Formula & Case & Functional & Remark & Result \\
\hline
OH-terminated amorphous SiO$_2$ (4.1 OH nm⁻²) & band of the Si-O stretch of O bonded to Hf and Si (mixed with the antisymmetric Hf-O stretch of O bonded to Hf and Si; Si-O stretch of OH bonded to Si; the lower in wavenumber of 2 such; one mode per cell) at the reacting site after the step O-H* + O-HfCl3* → (O)2HfCl2* + HCl (earlier: HfCl4 binds at O-H and loses Cl as HCl), 1.5 nm² per periodic cell & rev-vdW-DF2 & one small patch, and a learned potential made the glass; the product may have lower forms & mean bond distance of the stretching bonds 1.629 angstrom \\
otherwise hydrogen-terminated Si(111) surface & band of the Si-H stretch of SiH bonded to two Cl and Si (one mode per cell) at the reacting site after the step SiH2Cl2(g) → SiHCl2* + H* (at two neighbouring top atoms (bare Si and bare Si)), 1.2 nm² per periodic cell & r2SCAN+rVV10 & the product may have lower forms & mean bond distance of the stretching bonds 1.480 angstrom; Cartesian interatomic force constant along the bond 17.1 eV/Å² \\
AlN(10-10) with 1 ML NH$_2$ atop surface Al and 1 ML H atop surface N (one per site) & band of the Al-N stretch of NH2 bonded to Al (mixed with the motion of the slab's own bonds; one mode per cell) at the reacting site after the step N-H* + SiMe3(NMe2) → N-SiMe3* + HNMe2, 0.9 nm² per periodic cell & PBEsol & the product may have lower forms & mean bond distance of the stretching bonds 1.840 angstrom \\
β-Si$_3$N$_4$(0001) surface terminated with 6.0 NH$_2$ and 6.0 NH per nm² & band of the antisymmetric N-H stretch of NH2 bonded to Si (one mode per cell) at the reacting site before the step N-MoF5* + N2H4 → N-MoF4(NHNH2)* + HF (earlier: MoF6 binds at N-H and loses F as HF; one surface proton had also moved), 1.5 nm² per periodic cell & rev-vdW-DF2 & - & mean bond distance of the stretching bonds 1.021 angstrom \\
hydroxylated bixbyite In2O3(111), with 3.4 bridging OH per nm² & band of the O-H stretch of OH bonded to two In (one mode per cell) at the reacting site before the step O-H* + MoO2Cl2 → O-MoO2Cl* + HCl, 1.8 nm² cell & r2SCAN+rVV10 & - & mean bond distance of the stretching bonds 0.962 angstrom; Cartesian interatomic force constant along the bond 50.1 eV/Å² \\
hydroxylated m-HfO$_2$(-111) with 2.3 terminal and 2.3 bridging OH groups per nm² & band of the Hf-Cl stretch of Cl bonded to two Hf (one mode per cell) at the reacting site after the step O-H* + O-HfCl3* → (O)2HfCl2* + HCl (earlier: HfCl4 binds at O-H and loses Cl as HCl), 1.3 nm² per periodic cell & rev-vdW-DF2 & the product may have lower forms & mean bond distance of the stretching bonds 2.385 angstrom \\
hydroxylated α-Al$_2$O$_3$(0001) surface with 15.3 bridging OH groups per nm² & band of the O-H stretch of OH bonded to two Al (the lower in wavenumber of 2 such; one mode per cell) at the reacting site before the step O-H* + O-HfCl3* → (O)2HfCl2* + HCl (earlier: HfCl4 binds at O-H and loses Cl as HCl), 1.4 nm² per periodic cell & PBEsol & - & mean bond distance of the stretching bonds 0.974 angstrom \\
hydroxylated (0001) face of wurtzite-phase ZnO with bridging OH at an areal density of 5.6 nm⁻² & band of the Zn-O stretch of O bonded to Mo and Zn (mixed with the skeletal bend at Mo bonded to Cl and four O; one mode per cell) at the reacting site after the step O-H* + MoO2Cl2 → O-MoO2Cl* + HCl, 1.1 nm² per periodic cell & rev-vdW-DF2 & the slab has an unscreened polarization field; the product may have lower forms & mean bond distance of the stretching bonds 1.992 angstrom \\
OH/H-terminated Ge(100)-(2×1) (one of each per dimer, all OH on the same side of the dimer row) & band of the antisymmetric Hf-N stretch of N bonded to two C and Hf (mixed with the rock of CH3 bonded to N; one mode per cell) at the reacting site after the step O-H* + Hf(NMe2)4 → O-Hf(NMe2)3* + HNMe2, 1.3 nm² per periodic cell & PBEsol & the product may have lower forms & mean bond distance of the stretching bonds 2.019 angstrom \\
hydroxylated MgO(111), with 13.1 bridging OH per nm² & band of the antisymmetric C-H stretch of CH3 bonded to Si (6 modes per cell) at the reacting site after the step O-H* + SiMe3(NMe2) → O-SiMe3* + HNMe2, 0.9 nm² per periodic cell & PBEsol & the product may have lower forms & mean bond distance of the stretching bonds 1.105 angstrom \\